Ru(acac)3 adsorbed on bare W(110), coverage 0.67 per nm², intact; rev-vdW-DF2 (remark: partly dissociated, with a bond stretched by over 18%; at best metastable, as a reacted form is lower in r2SCAN+rVV10); d_min(Ru_ads-W_surf): 2.66 Å